Computed values

RPBE//rev-vdW-DF2 gives the surface reaction AlH$_{2}$Cl_ads → AlHCl_ads + H_ads on RhAl(110), Al/Rh termination (remark: this method puts whole depositions too far uphill; a bond is so stretched that an adsorbate may be little more than its pieces) a reaction energy (each species adsorbed separately) of -0.15 eV.